Computed values

HfTiSnO6 in P312 (at 4.5 GPa) was studied in r2SCAN meta-GGA (remark: without LO-TO splitting), where its top optical phonon equals 752 cm⁻¹. Within HSE06 hybrid DFT, Ag2CaGeS4 in I222 (-0.75% uniaxial strain along [100]) (remark: without LO-TO splitting) is found to have a top optical phonon of 394 cm⁻¹. AgGeP in R3m (on the lattice of AgSiP) was studied in SOGGA (remark: without LO-TO splitting), where its top optical phonon equals 454 cm⁻¹. RbKS in P63/mmc was studied in MACE-MPA-0 (machine-learned potential) (remark: without LO-TO splitting), where its top optical phonon equals 167 cm⁻¹. ordered Sn0.6Si0.4 in R-3m was studied in GFN1-xTB (tight binding) (remark: without LO-TO splitting), where its top optical phonon equals 477 cm⁻¹. Within HSE06 hybrid DFT, ordered Mg0.25Cd0.75Se0.25Te0.75 in P3m1 (+0.75% uniaxial strain along [11-20]) (remark: without LO-TO splitting) is found to have a top optical phonon of 263 cm⁻¹. Sr2GeO4 in I4/mmm (+1% biaxial strain in the (001) plane) was studied in GGA-PBEsol (remark: without LO-TO splitting), where its top optical phonon equals 571 cm⁻¹. CuPt2Ag in Pmmm was studied in SevenNet-0 (machine-learned potential) (remark: without LO-TO splitting), where its top optical phonon equals 189 cm⁻¹.